Simulation summary

PBEsol run on tetragonal InGaAl₂Sb₄ (space group #82), lead incorporated on the indium sublattice (Pb_In), 1 in 5 (remark: doubtful) finished: ΔE_sub = 0.95 eV
r2SCAN run on orthorhombic Y₃AlN (space group #63), (110) facet, 10.2 Å film finished: surface energy σ = 1.14 J/m^2
PBEsol+DMFT run on tetragonal Fe₂Pd₁₂ZnHg (space group #139) finished: calculated VBM–CBM gap = 0.00 eV
PBEsol run on Sr2IrPt3Ge4 (space group P-4m2), neutral Ge interstitial, 30-atom cell finished: average DOS within approximately ±0.4 eV of the Fermi level = 0.427 states/eV per atom
HLE16 run on beta-lutetium disilicate, niobium incorporated on the silicon sublattice (Nb_Si), 1 in 6 finished: net μ_spin per cell = 1 Bohr magnetons, maximum spin magnetic moment on a single atom = 0.814 Bohr magnetons
r2SCAN+rVV10 run on triclinic Mo₂O₂Br₃Cl₅ (space group #1) finished: atomic volume = 24.2 A^3/atom
TM run on trigonal TiMoSeTe₃ (space group #156), neutral titanium-site vacancy (V_Ti) (site 2 of 2), 36-atom cell, from the pure elements (remark: doubtful: it includes the strain energy of another functional's geometry) finished: E_f = 3.41 eV
PET-OMat-S (machine-learned potential) run on beta-indium(II) selenide (space group #194), iridium incorporated on the indium sublattice (Ir_In), 1 in 16 (remark: doubtful: it includes the strain energy of another functional's geometry) finished: ΔE_sub = 2.66 eV
PBEsol run on monoclinic Ga₂Ge₂O₇ (space group #14), (010) facet, 14.6 Å film finished: valence band maximum below the vacuum level = 7.72 eV
HSE06 run on cubic Mg₂NH (space group #227) finished: ρ = 2.391 g/cm3, average nearest-neighbor distance ⟨d_NN⟩ = 2.163 Å, lattice constant a = 8.908 Å, mean nearest-neighbour (NN) distance of hydrogen for a coordination number of 6 = 2.384 Å
r2SCAN run on RbFe2Te3 (space group C2221), Co substituting for Fe, 1 in 8 (remark: doubtful: the cells may differ in a second way, such as a distortion that only some of them made, so their differences needn't come from the stated change) finished: average DOS within approximately ±0.4 eV of the Fermi level = 0.423 states/eV per atom
r2SCAN run on tetragonal Cs₂IrClBr₅ (space group #107) finished: average DOS within approximately ±0.2 eV of the Fermi level = 0.667 states/eV per atom, degree of spin polarisation around E_F = -91.74 %, maximum spin magnetic moment on a single atom = 0.566 Bohr magnetons
r2SCAN run on trigonal Ta₃TiV₂C₆ (space group #156), germanium incorporated on the carbon sublattice (Ge_C) (site 2 of 6), 1 in 24 finished: lattice constant a = 3.108 Å, c-axis lattice parameter = 15.09 Å, average distance from the dopant site to its 6 nearest neighbors = 2.394 Å, volumetric strain based on volume per atom = 2.595 %
PBEsol run on TiTa2Fe3 (space group P4/mmm), Mn substituting for Fe (14-fold site), 1 in 12 finished: average DOS within approximately ±0.4 eV of the Fermi level = 0.774 states/eV per atom, degree of spin polarisation around E_F = 49.02 %, net μ_spin per cell = 5.885 Bohr magnetons, maximum spin magnetic moment on a single atom = 1.037 Bohr magnetons
HSE06 run on chalcopyrite CdSnAs2 (space group I-42d), Mg substituting for Sn, 1 in 8 (remark: doubtful: it includes the strain energy of another functional's geometry) finished: ΔE_sub = 0.89 eV
HSE06 run on SnSiGe2 (space group P-3m1) finished: calculated VBM–CBM gap = 0.00 eV
HSE06 run on trigonal AlSiO₃ (space group #162) finished: ρ = 3.045 g/cm3, average nearest-neighbor distance ⟨d_NN⟩ = 1.785 Å, lattice constant a = 4.597 Å, c-axis lattice parameter = 6.141 Å, mean nearest-neighbour (NN) distance of aluminum for a coordination number of 3 = 1.837 Å
LDA run on trigonal Hf₃Co₂NiSi₃ (space group #156), neutral interstitial silicon (Siᵢ), 36-atom cell finished: average DOS within approximately ±0.4 eV of the Fermi level = 0.550 states/eV per atom
r2SCAN+rVV10 run on trigonal Ta₅Nb₅C₂N₃ (space group #156), tungsten incorporated on the tantalum sublattice (W_Ta) (site 1 of 5), 20% W finished: average DOS within approximately ±0.4 eV of the Fermi level = 0.392 states/eV per atom
HISS run on monoclinic MnAg₇AuCu₂ (space group #8) finished: magnetic moment = 0.42 μB/atom
vdW-DF3-opt1 run on hexagonal HfTiPd₄Al₂ (space group #187), (112̄0) facet, 10.6 Å film finished: WF = 4.65 eV
r2SCAN+SOC run on monoclinic Cd₄Hg₂Se₅Te (space group #8), neutral tellurium-on-selenium antisite (Te_Se) (site 5 of 5), 36-atom cell, from the pure elements (remark: doubtful: it includes the strain energy of another functional's geometry) finished: E_f = 0.38 eV
r2SCAN run on orthorhombic ZrW₂O₈ (zirconium tungstate) (space group #31) finished: calculated largest eigenvalue gap in the neighborhood of the Fermi level = 3.925 eV, calculated energy separation between the highest filled and lowest empty states = 3.925 eV [measured: ZrW2O8 (P213): band gap 4.0 eV (powder)]
r2SCAN run on cubic KBaCoH₆ (space group #216), neutral potassium-site vacancy (V_K), 36-atom cell finished: average displacement of first-nearest-neighbor atoms away from the defect site = 0.054 Å, largest host-atom relaxation distance = 0.073 Å